Calculated properties

Task: estimate the r2SCAN+rVV10//rev-vdW-DF2 result for (CH₃)₃CNH₂ on Br/Mo(110) at an Br precoverage of 5.3 atoms/nm² (1.12 nm² surface supercell) (remark: the same calculation in rev-vdW-DF2 missed its lab check on clean surfaces; the layer rearranges into a higher form than its reference, and a lower one may exist).
Answer: Ead (negative = bound) -1.10 eV and coverage-induced change in adsorption energy from the clean surface (positive if weaker) 0.39 eV

Task: estimate the rev-vdW-DF2 result for (CH3)3CNH2 adsorbed on Ru(0001) precovered with 0.6 cymene per nm² (1.59 nm² cell, cymene: p-cymene) (remark: this method missed its lab check on clean surfaces).
Answer: Ead (negative = bound) -1.27 eV